| crystal | space group | theory | result |
|---|---|---|---|
| Rb3Mn2I8 | R-3m | r²SCAN+U+rVV10 | nearest neighbours (Mn–I) 2.64 Å; nearest neighbours (Rb–I) 3.49 Å |
| Mg4Pd3 | R-3 | r²SCAN | bulk modulus 90 GPa |
| TiNb2O7 | Cm | HSE | calculated band gap 2.79 eV |
| CsAsH | C2/m | r²SCAN+rVV10 | distance to the next valence band 2.01 eV |
| olivine MgNiSiO4 | - | r²SCAN+U | bulk modulus 149 GPa |
| ScFe2Ge2 | I4/mmm | r²SCAN | width of hyperbolic range 0.00 eV; mean interband ε2 from 800 to 2500 nm 31 |
| MgCo5MnO12 | P1 | r²SCAN+U+rVV10 | calculated band gap 1.40 eV |
| Sr2Au6Si3 | P-62m | r²SCAN | colour CIELAB (L*) 78; colour CIELAB (a*) 1; colour CIELAB (b*) 8; colour CIELAB (C*) 8 |